[HSE06] fluorite calcium difluoride, Mg substituting for Ca, site fraction 1/16: computed widest band gap in the vicinity of the Fermi level = 9.201 eV, computed energy of the lowest unoccupied state relative to the highest occupied state = 9.201 eV; vs expt.: undoped CaF2 (Fm-3m): band gap = 12.0 eV (approximate value)
[r2SCAN] K4CdBi2 (R-3m): computed widest band gap in the vicinity of the Fermi level = 0.722 eV, computed energy of the lowest unoccupied state relative to the highest occupied state = 0.722 eV